Computed values

We ran r2SCAN on a Si-on-N antisite complexed with Ge on the Si site in beta-Si₃N₄ (defect charge +3, Cs point symmetry) and found that its shortest Si–N bond length at the defect is 1.661 Å and its net μ_spin is 0 μB.
We ran r2SCAN+rVV10 on a Si atom (bonded to N and 3 C; one of 2 alike) of intact adsorbed SiMe3(NHSiMe3) on clean C54-TiSi₂(001) (areal coverage of 0.64 per square nanometer) (remark: the thin slab distorts; the surface is metastable, as it has a lower form; a bond of the surface opens) and found that its Si–N bond length is 1.73 Å, its minimum Si–C bond length is 1.86 Å, its d_max(Si–C) is 1.89 Å and its height z (z = 0 at the top heavy atom of the adsorbate-free surface) is 4.3 Å.
We ran r2SCAN+rVV10 on a Si atom (bonded to N and 3 C) of intact adsorbed SiMe3(NMe2) on pristine Rh(111) (areal coverage of 1.01 per square nanometer) and found that its Si–N bond length is 1.83 Å, its minimum Si–C bond length is 1.86 Å, its d_max(Si–C) is 1.88 Å and its height z (z = 0 at the top heavy atom of the adsorbate-free surface) is 3.4 Å.
When a Si atom (bonded to N and 3 C) of intact adsorbed SiMe3(NMe2) on a-HfO₂ (6.7 OH/nm²) (areal coverage of 0.84 per square nanometer) is calculated with r2SCAN+rVV10 (remark: one small patch, and a learned potential made the glass), the Si–N bond length is 1.81 Å, the minimum Si–C bond length is 1.86 Å, the d_max(Si–C) is 1.88 Å and the height z (z = 0 at the top heavy atom of the adsorbate-free surface) is 0.4 Å.
We ran r2SCAN+rVV10 on a surface Si atom (bonded to N and 2 Si, and to O of the adsorbate; 1.5 Å below the adsorbate-free surface's top heavy atom) beside reacted acetic acid (inserted into a surface Si-Si bond) on Si(100)-2×1 surface saturated with H–Si–Si–NH₂ dimers, all oriented the same way within a row (areal coverage of 0.85 per square nanometer) (remark: other products may be lower) and found that its Si–N bond length is 1.73 Å, its Si-Si bond length (min) is 2.34 Å, its Si-Si bond length (max) is 2.37 Å and its silicon–oxygen bond distance to the adsorbate is 1.66 Å.
When a Si atom (bonded to N and 3 C) of intact adsorbed SiMe3(NEt2) on pristine Ru(0001) (areal coverage of 0.99 per square nanometer) is calculated with r2SCAN+rVV10, the Si–N bond length is 1.82 Å, the minimum Si–C bond length is 1.86 Å, the d_max(Si–C) is 1.88 Å and the height z (z = 0 at the top heavy atom of the adsorbate-free surface) is 3.5 Å.
We ran r2SCAN+rVV10 on a Si atom (bonded to N and 3 C) of intact adsorbed SiMe3(NMe2) on bare, unpassivated (1̄11) surface of the monoclinic polymorph of ZrO₂ (areal coverage of 0.75 per square nanometer) and found that its Si–N bond length is 1.81 Å, its minimum Si–C bond length is 1.86 Å, its d_max(Si–C) is 1.87 Å and its height z (z = 0 at the top heavy atom of the adsorbate-free surface) is 2.6 Å.
When a Si atom (bonded to N and 3 C) of intact adsorbed SiMe3(NEt2) on bare Mo(110) (coverage 0.89 per nm²) is calculated with r2SCAN+rVV10, the Si–N bond length is 1.82 Å, the minimum Si–C bond length is 1.86 Å, the d_max(Si–C) is 1.88 Å and the height z (z = 0 at the top heavy atom of the adsorbate-free surface) is 3.7 Å.